{"compound": "PbNbS3", "space_group": "Pc", "method": "r2SCAN", "share of S p in the states at the Fermi level [%]": 57}